Simulation summary

We ran r2SCAN meta-GGA on Nb12Bi3Sb (Pmmm) and found that its mean Bader basin volume (Nb) is 17.4 Å³, its mean Bader basin volume (Bi) is 24.0 Å³ and its mean Bader basin volume (Sb) is 23.4 Å³.
When trigonal CeNaRbBr6 (No. 163) is calculated with r²SCAN+rVV10, the mean Bader basin volume (Rb) is 29.5 Å³, the mean Bader basin volume (Na) is 9.5 Å³, the mean Bader basin volume (Ce) is 18.8 Å³ and the mean Bader basin volume (Br) is 44.5 Å³.
We ran r2SCAN meta-GGA on CePdSn (Pnma) and found that its mean Bader basin volume (Ce) is 22.0 Å³, its mean Bader basin volume (Pd) is 23.9 Å³ and its mean Bader basin volume (Sn) is 25.4 Å³.
When rhombohedral Al4Pt3Rh (No. 146) is calculated with r2SCAN meta-GGA, the mean Bader basin volume (Rh) is 21.7 Å³, the mean Bader basin volume (Pt) is 24.1 Å³ and the mean Bader basin volume (Al) is 5.2 Å³.
When Ra2MnZn2As2O2 (I4/mmm) is calculated with r2SCAN meta-GGA, the mean Bader basin volume (Ra) is 27.2 Å³, the mean Bader basin volume (Mn) is 12.6 Å³, the mean Bader basin volume (Zn) is 14.9 Å³, the mean Bader basin volume (As) is 29.1 Å³ and the mean Bader basin volume (O) is 14.3 Å³.
We ran r2SCAN meta-GGA on triclinic CuLu3O6 (No. 2) and found that its mean Bader basin volume (Lu) is 11.6 Å³, its mean Bader basin volume (Cu) is 10.2 Å³ and its mean Bader basin volume (O) is 12.8 Å³.
When triclinic C16H26NiO2S4 (No. 2) is calculated with r²SCAN+rVV10, the mean Bader basin volume (Ni) is 13.3 Å³, the mean Bader basin volume (H) is 6.7 Å³, the mean Bader basin volume (C) is 8.1 Å³, the mean Bader basin volume (O) is 14.4 Å³ and the mean Bader basin volume (S) is 27.1 Å³.
When monoclinic Cu5PdNi2 (No. 12) is calculated with r2SCAN meta-GGA, the mean Bader basin volume (Ni) is 11.3 Å³, the mean Bader basin volume (Pd) is 15.1 Å³ and the mean Bader basin volume (Cu) is 11.1 Å³.
When MnScInS3 (Pnma) is calculated with r2SCAN meta-GGA, the mean Bader basin volume (Mn) is 12.8 Å³, the mean Bader basin volume (Sc) is 10.2 Å³, the mean Bader basin volume (In) is 24.2 Å³ and the mean Bader basin volume (S) is 26.7 Å³.
We ran r²SCAN+rVV10 on monoclinic C15H18N4O3 (No. 4) and found that its mean Bader basin volume (C) is 8.3 Å³, its mean Bader basin volume (H) is 6.4 Å³, its mean Bader basin volume (O) is 15.6 Å³ and its mean Bader basin volume (N) is 13.4 Å³.
When C4H14Cl4CuN2 (P21/c) is calculated with r²SCAN+rVV10, the mean Bader basin volume (N) is 12.5 Å³, the mean Bader basin volume (H) is 4.6 Å³, the mean Bader basin volume (Cu) is 11.6 Å³, the mean Bader basin volume (C) is 8.1 Å³ and the mean Bader basin volume (Cl) is 28.9 Å³.
We ran r²SCAN+rVV10 on LiPbLaCl6 (P-31c) and found that its mean Bader basin volume (Li) is 3.7 Å³, its mean Bader basin volume (Pb) is 24.3 Å³, its mean Bader basin volume (La) is 20.9 Å³ and its mean Bader basin volume (Cl) is 33.4 Å³.
We ran r2SCAN meta-GGA on orthorhombic GaZn2MgSr (No. 44) and found that its mean Bader basin volume (Sr) is 20.1 Å³, its mean Bader basin volume (Mg) is 8.1 Å³, its mean Bader basin volume (Zn) is 25.5 Å³ and its mean Bader basin volume (Ga) is 30.1 Å³.
We ran r2SCAN meta-GGA on orthorhombic Au3PtSr4 (No. 25) and found that its mean Bader basin volume (Sr) is 20.6 Å³, its mean Bader basin volume (Pt) is 36.7 Å³ and its mean Bader basin volume (Au) is 36.7 Å³.
We ran r2SCAN meta-GGA on La8CoIn3 (P63mc) and found that its mean Bader basin volume (La) is 28.1 Å³, its mean Bader basin volume (Co) is 27.4 Å³ and its mean Bader basin volume (In) is 41.1 Å³.
When tetragonal PaHg4I5 (No. 87) is calculated with r²SCAN+rVV10, the mean Bader basin volume (Hg) is 37.3 Å³, the mean Bader basin volume (Pa) is 21.1 Å³ and the mean Bader basin volume (I) is 46.0 Å³.
We ran r²SCAN+U on monoclinic V2HfO6 (No. 12) and found that its mean Bader basin volume (Hf) is 10.3 Å³, its mean Bader basin volume (V) is 7.8 Å³ and its mean Bader basin volume (O) is 15.5 Å³.
We ran r²SCAN+rVV10 on monoclinic La6As3TeS2 (No. 12) and found that its mean Bader basin volume (La) is 23.2 Å³, its mean Bader basin volume (As) is 34.8 Å³, its mean Bader basin volume (Te) is 39.5 Å³ and its mean Bader basin volume (S) is 31.0 Å³.
When orthorhombic Hg5Eu (No. 65) is calculated with r2SCAN meta-GGA, the mean Bader basin volume (Eu) is 20.4 Å³ and the mean Bader basin volume (Hg) is 27.0 Å³.
When monoclinic FeAsP (No. 14) is calculated with r2SCAN meta-GGA, the mean Bader basin volume (Fe) is 10.1 Å³, the mean Bader basin volume (As) is 16.1 Å³ and the mean Bader basin volume (P) is 15.2 Å³.
We ran r2SCAN meta-GGA on orthorhombic zirconium disilicide (No. 70) and found that its mean Bader basin volume (Zr) is 13.8 Å³ and its mean Bader basin volume (Si) is 18.0 Å³.
We ran r2SCAN meta-GGA on Mg3Mn4S8 (C2/m) and found that its mean Bader basin volume (Mg) is 5.5 Å³, its mean Bader basin volume (Mn) is 10.8 Å³ and its mean Bader basin volume (S) is 26.4 Å³.
We ran r2SCAN meta-GGA on Y8GeAs3Se4 (R-3m) and found that its mean Bader basin volume (Y) is 15.9 Å³, its mean Bader basin volume (Ge) is 33.9 Å³, its mean Bader basin volume (As) is 33.3 Å³ and its mean Bader basin volume (Se) is 32.8 Å³.
When orthorhombic Pr4N2Te3 (No. 62) is calculated with r²SCAN+rVV10, the mean Bader basin volume (Pr) is 21.5 Å³, the mean Bader basin volume (N) is 17.3 Å³ and the mean Bader basin volume (Te) is 43.4 Å³.